First-principles data

HSE06 gives Ag in an interstitial position (Ag_i) in ZrHfO4 (space group #7) (an ordered alloy, in the lowest form on its migration path) (remark: a rival form or path lies close; not checked against measurements) a relaxation volume (charge state +1, electron reservoir at the VBM) of 17.7 Å^3 and a relaxation volume ΔV_rel of the +1 charge state, Fermi energy at the conduction band edge of 19.4 Å^3.

r2SCAN with spin–orbit coupling predicts that OsTaTe4 (space group #31) (r2SCAN structure, axes a < b < c) (remark: without dispersion, so weakly bound layers or chains may lie too far apart) has an average carrier speed at the Fermi level of 2.86 ×10⁵ m/s.

LDA predicts that perovskite SrTiO3 with 4 Ba for Sr in 8 formula units (one quasi-random cell, (001) film at +3% biaxial strain, space group Ama2, pseudocubic axes a ≤ b, single domain at 0 K and fixed strain) (remark: the same calculation in r2SCAN+rVV10 missed its lab check; for one orientation of the dopants; the cell is polar, so this may be a frozen ferroelectric's response; omits the quantum motion that keeps real SrTiO3 non-polar) has an out-of-plane differential permittivity averaged over fields from −1 to +1 MV/cm of 61.6, a through-thickness polarization induced by a 1 MV/cm field of 5.36 μC cm⁻² and an out-of-plane Wst at 1 MV/cm of 2.66 J/cm³.

B2GP-PLYP-D3(BJ)//ωB97X-D3(BJ) gives the reaction Nb(OH)4(g) + e⁻ → Nb(OH)3⁺(g) + OH(g) + 2e⁻ (remark: not checked against measurements) a thermodynamic energy threshold E_thr at 0 K of 10.71 eV.

r²SCAN gives an In atom (neighbours O at 2.05, 2.06, 2.07 and 2.10 Å; nearest metal Ga at 3.16 Å; 2.16 Å from the defect) at an O vacancy (charge +1; the missing O was bonded to 2 In and 2 Zn; nearest metals In at 2.0 Å, Zn at 2.1 Å, In at 2.2 Å, Zn at 2.6 Å and Ga at 3.6 Å) in amorphous In-Ga-Zn oxide (In:Ga:Zn = 5:1:6) (remark: not checked against measurements; a learned potential made the glass; this method's Ga and In couplings were 30 to 70% too small in two measured radicals; the isotropic part lacks core polarization; this form is never the stable one in HSE06) an A_iso(¹¹⁵In) of 271 MHz, a ¹¹⁵In hyperfine coupling tensor principal component (smallest in magnitude) of 262 MHz, an intermediate-magnitude principal value of the ¹¹⁵In hyperfine tensor of 263 MHz and a largest-magnitude principal value of the ¹¹⁵In hyperfine tensor of 289 MHz.

r²SCAN predicts that a suspended (111)-oriented film, 1.12 nm in thickness, of AlIr (space group #221) (13 atomic layers, both faces Al-terminated, 300 K, current along [10-1]) (remark: not checked against measurements) has a width-normalised Sharvin conductance GSh/W of 7.62 G₀/nm, a specific ballistic conductance Gb/A of 0.526 ×10¹⁵ S/m², a conductance per unit cross section relative to bulk in the ballistic limit of 1.72 and a (σ/τ)/(σ/τ)_bulk at equal constant τ of 1.33.

rev-vdW-DF2 predicts that the SiF(CH3)3 adsorbate on Ru(0001) (remark: this method missed its lab check on binding energies) has a Gibbs free energy change on adsorption (harmonic) at 200 °C and 10 Pa of 0.69 eV, a Gibbs free energy change on adsorption (harmonic) at 300 °C and 10 Pa of 0.92 eV and a Gibbs free energy change on adsorption (harmonic) at 400 °C and 10 Pa of 1.14 eV.

LAK on r2SCAN geometries gives an O vacancy (charge +1; the missing O was bonded to 3 Ga; nearest metals Ga at 1.9 Å, Ga at 2.1 Å, Ga at 2.4 Å, Ga at 2.8 Å and Zn at 3.1 Å) in amorphous Ga-Zn oxide (Ga:Zn = 2:1) (remark: not checked against measurements; a learned potential made the glass; this form is never the stable one in HSE06) an RMS field spread σB of the whole In, Ga and H EPR hyperfine pattern about its center of gravity of 73.5 mT, a standard deviation of the full EPR spectrum due to In, Ga and H hyperfine splittings excluding the largest-contributing nucleus of 5.1 mT and a normalized participation ratio of the spin density (~170-atom cell) of 0.041.

ωB97M-V//ωB97X-D3(BJ) predicts that gaseous Mg(OMe)2 (name: dimethoxomagnesium) has a cation energy change on optimisation from the neutral molecule's geometry of -0.25 eV.

HSE06 on r2SCAN geometries gives an O atom (bonded to 3 In and 1 Ga at 1.91 to 2.22 Å) in In-Ga-Zn oxide (amorphous, 2:1:1 metal atomic ratio) (defect-free, quenched sample 4) (remark: such values missed their lab check; a learned potential made the glass) a ¹⁷O quadrupole coupling C_Q (eQV_zz/h) of 3.81 MHz.

PBE0-D3(BJ)//ωB97X-D3(BJ) predicts that the gas-phase abstraction Ru(cymene)(tmm) + H → Ru(cyclo[C(CH(CH3)2)CHCHC(CH2)CHCH])(tmm) + H2 (cymene: p-cymene, tmm: trimethylenemethane) (remark: the same calculation in ωB97M-V missed its lab check on activation energies) has an activation enthalpy ΔH‡ at 298 K for the doublet pathway from isolated reactants of 10.2 kJ mol⁻¹.

RPBE on rescaled r2SCAN geometries gives a suspended (110)-oriented film, 1.13 nm in thickness, of MoSi2 (space group #139) (5 atomic layers, with 5.6 H atoms/nm² adsorbed in an ordered layer on the top face) a DOS at EF per conductor atom of 0.309 states/(eV atom).

r2SCAN + a Boltzmann size-effect model gives Li2PdGa (space group F-43m) ((111) top surface, current in that plane and perpendicular to [10-1], single crystal with fully diffuse surfaces) (remark: not checked against measurements; its bulk resistivity comes from a calculation that missed its lab check) an electrical resistivity at T = 295 K for a square cross-section interconnect line with 5 nm width of 24.1 μΩ cm, an electrical resistivity at T = 295 K for a square cross-section interconnect line with 10 nm width of 16.2 μΩ cm and an electrical resistivity at T = 295 K for a square cross-section interconnect line with 20 nm width of 12.3 μΩ cm.

HSE06 ΔSCF on r2SCAN geometries gives an O atom (neighbours Ga at 1.83 Å (which has 4 O), Zn at 1.94 Å (4 O), In at 2.18 Å (5 O)) in In-Ga-Zn oxide (amorphous, 1:3:6 metal atomic ratio) (defect-free, quenched sample 3) (remark: not checked against measurements; a learned potential made the glass) a core-electron binding energy shift ΔCEBE of O 1s from the O mean in the defect-free film of -0.15 eV.

ωB97X-D3(BJ) gives the product complex of the gas-phase reaction Hf(N(CH3)2)3Cp + Si(OH)(NH2)3 → Hf(OSi(NH2)3)(N(CH3)2)2Cp + HN(CH3)2 (singlet; second reactant: a molecular model of a silanol on nitride; surface modeled: silicon nitride) a scissile Hf–N bond distance of 2.49 Å, a Hf-N MBO (bond broken on reaction) of 0.31, a scissile H–O bond distance of 2.58 Å, a H-O MBO (bond broken on reaction) of 0.00, a d(Hf–O) for the bond formed by the reaction of 2.03 Å and a MBO of the Hf–O bond that forms in the reaction of 0.79.

PBE0-D3(BJ)/SMD//B3LYP-D4 with 12 explicit outer waters gives F⁻ binding to [Ti(H2O)6]³⁺ in water to give [TiF(H2O)5]²⁺ and H2O (remark: the same calculation in ωB97M-V/SMD missed its lab check; the method's mean absolute error on like measurements is 2.2 log units) a log10 of the stability constant at 25 °C of 8.5.

ωB97X-D3(BJ) gives the gas-phase oxidative addition Ru(PhEt) + CH3CH2I → Ru(C2H5)(PhEt)I (PhEt: ethylbenzene) a length of the reacting C–I bond in the second reactant of 2.13 Å, a Mayer bond order in reactant 2 of the C–I bond involved in the reaction of 1.03 and a Hirshfeld charge q(C) at the reaction centre of the second reactant of -0.08 e.

RPBE//rev-vdW-DF2 gives the reaction Hf(HN(CH3)2)(N(CH3)2)(NH)* → Hf(N(CH3)2)(NH)* + HN(CH3)2* on Hf/N-terminated HfN(100) (remark: the program warned about an electronic state) an energy barrier for the surface reaction from the adsorbed initial state of 0.77 eV.

r2SCAN+rVV10 predicts that a gain peak (mostly the antisymmetric N-H stretch of hydrogen-bonded NH2 bonded to Si) in the infrared difference spectrum (after less before, reacting groups only, field normal to the surface, 20 cm-1 line width) of the step N-MoF5* + NH3 → N-MoF4(NH2)* + HF (earlier: MoF6 binds at N-H and loses F as HF; one surface proton had also moved) on (0001)-oriented β-Si3N4 with 6.0 NH2 and 6.0 NH surface species per nm² (1.5 nm² cell) (remark: not checked against measurements; the product may have lower forms) has an increase in infrared intensity per cell (equivalent single line of the same height) of 21 km/mol.

r²SCAN gives F on O's site in amorphous In-Ga oxide (In:Ga = 1:1) (at an O site originally bonded to Ga at 1.98 Å, Ga at 2.04 Å, In at 2.16 Å, In at 2.54 Å) (remark: a learned potential made the glass; not checked against measurements; one site in one model) a reaction energy for filling the oxygen vacancy with ½F2 (charge state 0 → +1, Fermi level at the CBM, negative if favorable) of -5.16 eV and a reaction energy for filling the oxygen vacancy with ½F2 (charge state +2 → +1, Fermi level at the CBM, negative if favorable) of -5.06 eV.

r2SCAN with HSE06 band edges predicts that Pb at a substitutional site (PbC) in cubic diamond (C) (remark: not converged with the cell's size) has a ZPL position for electron capture by a center of charge +1 of 4.74 eV, a lattice reorganization energy λ (e⁻ capture, initial q = +1) of 0.15 eV, an avg. phonon energy (e⁻ capture at q = +1) of 143 meV, a lower bound on the electron–phonon coupling strength (Huang–Rhys S) for electron capture at defect charge +1 of 1.0, a classical barrier for electron capture by multiphonon emission at a center of charge +1 of 35.25 eV and a photoluminescence linewidth at 300 K for recombination of a conduction-band electron with the defect in charge state +1 of 0.35 eV.

r2SCAN + a Boltzmann size-effect model predicts that ε1-Cu3Ge (space group #59) (averaged over orientations, single crystal with fully diffuse surfaces, with the a axis shorter than b) (remark: not checked against measurements; its bulk resistivity comes from a calculation that missed its lab check) has an electrical resistivity as a 5 nm thin film at 295 K of 16.6 μΩ cm, an electrical resistivity as a 10 nm thin film at 295 K of 12.3 μΩ cm, an electrical resistivity as a 20 nm thin film at 295 K of 9.90 μΩ cm and an electrical resistivity as a 50 nm thin film at 295 K of 8.46 μΩ cm.

PBE0-D3(BJ)//ωB97X-D3(BJ) predicts that gaseous nPr (name: propyl radical) (remark: this method's mean absolute error is over its lab check's limit; the ion is at best metastable) has an electron affinity (adiabatic) of -0.18 eV.

ωB97M-V//ωB97X-D3(BJ) predicts that gaseous Ru(CO)4 (name: tetracarbonylruthenium) has a cation energy change on optimisation from the neutral molecule's geometry of -1.01 eV and an energy of the optimised anion relative to the vertically formed anion of -0.32 eV.